Task: estimate the PBEsol result for neutral Mo(Ga) in tetragonal GaCoMo (I4mm, #107) (27-atom supercell).
Answer: average outward breathing displacement of the defect's nearest neighbours -0.010 Å and maximum displacement of a host atom from its unrelaxed position 0.084 Å

Task: estimate the r2SCAN+SOC result for the (101) surface of PdTl2 (I4/mcm) (6.5 Å film).
Answer: work function φ 3.97 eV

Q: What does HSE06 give for the (11-20) surface of CuCoS2 (R-3m) (14.9 Å film) (remark: doubtful: it includes the strain energy of another functional's geometry)?
A: The γ_surf is 0.86 J/m^2.

Task: estimate the SG4 result for neutral Ru(Mo) (site 2 of 2) in trigonal RuMo2NbN4 (P3m1, #156) (supercell size: 32 atoms, reference: pure elements).
Answer: energy of formation 1.97 eV

Task: estimate the evGW0@r2SCAN result for In3GaAl4SbAs7 (Pm).
Answer: theoretical band gap 0.92 eV

Q: What does MACE-MPA-0 (machine-learned potential) give for Br substituting for Cl in YOCl (R-3m) (1 in 8) (remark: doubtful: it includes the strain energy of another functional's geometry)?
A: The substitution energy is 0.44 eV.

Task: estimate the HSE06 result for neutral Vac(Se) (site 4 of 5) in rhombohedral Zn3Be2Se5 (R3m, #160) (40-atom supercell).
Answer: theoretical largest energy gap near the Fermi level 1.798 eV and theoretical energy gap between occupied and unoccupied states 1.798 eV

Q: What does HSE06 give for Mg4Pt2PdZn (C2/m)?
A: The atomic volume is 16.0 Å³/atom.

Task: estimate the MACE-MPA-0 (machine-learned potential) result for triclinic Co3Fe3Mn2Hf4 (P-1, #2).
Answer: formation energy -0.35 eV atom⁻¹

Task: estimate the optB88-vdW result for the (10-10) surface of Mg3RhPt2 (P-3m1) (3.8 Å film) (remark: doubtful).
Answer: near-Fermi-level density of states (DOS, window half-width ≈ 0.2 eV) 0.789 states/eV per atom

Task: estimate the r2SCAN result for Au(Pt) in hexagonal Pt2Si3 (P63/mmc, #194) (1-in-16 replacement).
Answer: near-Fermi-level density of states (DOS, window half-width ≈ 0.4 eV) 0.262 states/eV per atom

Task: estimate the PBEsol result for the (100) surface of LaNi9In2 (P4/mbm) (8.2 Å film).
Answer: work function φ 4.65 eV